Simulation summary

r²SCAN predicts that Sc2AuZn16 in R3m has a resistivity–mean free path product along the worst axis of 22.9 ×10⁻¹⁶ Ω m².